First-principles data

Q: What does r2SCAN+rVV10 give for orthorhombic BiInAg [Immm, no. 71]?
A: The NN Ag–Ag separation is 2.88 Å, the NN In–In separation is 2.89 Å and the nearest-neighbour bond length d(Ag–Bi) is 2.95 Å.

Q: What does r²SCAN give for rhombohedral Sn<sub>4</sub>Pd<sub>2</sub>Rh [R-3m, no. 166]?
A: The nearest-neighbour bond length d(Pd–Sn) is 2.66 Å and the nearest-neighbour bond length d(Rh–Sn) is 2.72 Å.